[r2SCAN shifted to the HSE06 gap] NpScBa2O6 (space group C2/m): absorption threshold for vertical transitions at α = 1 μm⁻¹ = 3.15 eV, calculated absorption onset energy minus bandgap = 0.38 eV, absorption threshold for vertical transitions at α = 10 μm⁻¹ = 5.15 eV, α_dir(589 nm) = 0.00 per μm, ideal solar cell efficiency for a 0.5 μm thick absorber with direct absorption only = 3.5 %
[r2SCAN+U shifted to the HSE06 gap] Mo2CrTlO8 (space group Pnma): absorption threshold for vertical transitions at α = 1 μm⁻¹ = 4.27 eV, calculated absorption onset energy minus bandgap = 0.02 eV, absorption threshold for vertical transitions at α = 10 μm⁻¹ = 4.79 eV, α_dir(589 nm) = 0.00 per μm, ideal solar cell efficiency for a 0.5 μm thick absorber with direct absorption only = 0.0 %
[r2SCAN shifted to the HSE06 gap] K2TiH2F8 (space group P21/c): absorption threshold for vertical transitions at α = 1 μm⁻¹ = 7.29 eV, calculated absorption onset energy minus bandgap = 0.25 eV, absorption threshold for vertical transitions at α = 10 μm⁻¹ = 7.54 eV, α_dir(589 nm) = 0.00 per μm, ideal solar cell efficiency for a 0.5 μm thick absorber with direct absorption only = 0.0 %
[r2SCAN shifted to the HSE06 gap] Cd2Tl3F7 (space group I4/mmm): absorption threshold for vertical transitions at α = 1 μm⁻¹ = 5.00 eV, calculated absorption onset energy minus bandgap = 0.00 eV, absorption threshold for vertical transitions at α = 10 μm⁻¹ = 5.38 eV, α_dir(589 nm) = 0.00 per μm, ideal solar cell efficiency for a 0.5 μm thick absorber with direct absorption only = 0.0 %
[r2SCAN+rVV10 shifted to the HSE06 gap] InAg2Cl5 (space group Cm): absorption threshold for vertical transitions at α = 1 μm⁻¹ = 3.97 eV, calculated absorption onset energy minus bandgap = 1.10 eV, absorption threshold for vertical transitions at α = 10 μm⁻¹ = 5.28 eV, α_dir(589 nm) = 0.00 per μm, ideal solar cell efficiency for a 0.5 μm thick absorber with direct absorption only = 0.2 %
[r2SCAN shifted to the HSE06 gap] KSi2BO6 (space group P212121): absorption threshold for vertical transitions at α = 1 μm⁻¹ = 8.42 eV, calculated absorption onset energy minus bandgap = 1.07 eV, absorption threshold for vertical transitions at α = 10 μm⁻¹ = 9.24 eV, α_dir(589 nm) = 0.00 per μm, ideal solar cell efficiency for a 0.5 μm thick absorber with direct absorption only = 0.0 %
[r2SCAN shifted to the HSE06 gap] Y2SrS4 (space group I-42d): absorption threshold for vertical transitions at α = 1 μm⁻¹ = 3.43 eV, calculated absorption onset energy minus bandgap = 0.29 eV, absorption threshold for vertical transitions at α = 10 μm⁻¹ = 3.81 eV, α_dir(589 nm) = 0.00 per μm, ideal solar cell efficiency for a 0.5 μm thick absorber with direct absorption only = 1.8 %
[r2SCAN shifted to the HSE06 gap] AlInTl2F6 (space group R-3): absorption threshold for vertical transitions at α = 1 μm⁻¹ = 4.04 eV, calculated absorption onset energy minus bandgap = 0.43 eV, absorption threshold for vertical transitions at α = 10 μm⁻¹ = 4.14 eV, α_dir(589 nm) = 0.00 per μm, ideal solar cell efficiency for a 0.5 μm thick absorber with direct absorption only = 0.0 %
[r2SCAN shifted to the HSE06 gap] Na3CaCO7P (space group P21/m): absorption threshold for vertical transitions at α = 1 μm⁻¹ = 7.49 eV, calculated absorption onset energy minus bandgap = 1.29 eV, absorption threshold for vertical transitions at α = 10 μm⁻¹ = 8.03 eV, α_dir(589 nm) = 0.00 per μm, ideal solar cell efficiency for a 0.5 μm thick absorber with direct absorption only = 0.0 %
[r2SCAN shifted to the HSE06 gap] BaLa2O4 (space group Cmcm): absorption threshold for vertical transitions at α = 1 μm⁻¹ = 4.51 eV, calculated absorption onset energy minus bandgap = 0.51 eV, absorption threshold for vertical transitions at α = 10 μm⁻¹ = 5.83 eV, α_dir(589 nm) = 0.00 per μm, ideal solar cell efficiency for a 0.5 μm thick absorber with direct absorption only = 0.0 %
[r2SCAN+U+rVV10 shifted to the HSE06 gap] MnSO4·4H2O (space group P21/c): absorption threshold for vertical transitions at α = 1 μm⁻¹ = 6.71 eV, calculated absorption onset energy minus bandgap = 1.17 eV, absorption threshold for vertical transitions at α = 10 μm⁻¹ = 8.43 eV, α_dir(589 nm) = 0.00 per μm, ideal solar cell efficiency for a 0.5 μm thick absorber with direct absorption only = 0.0 %
[r2SCAN shifted to the HSE06 gap] SrTiP2O8 (space group C2/c): absorption threshold for vertical transitions at α = 1 μm⁻¹ = 4.59 eV, calculated absorption onset energy minus bandgap = 0.05 eV, absorption threshold for vertical transitions at α = 10 μm⁻¹ = 4.91 eV, α_dir(589 nm) = 0.00 per μm, ideal solar cell efficiency for a 0.5 μm thick absorber with direct absorption only = 0.0 %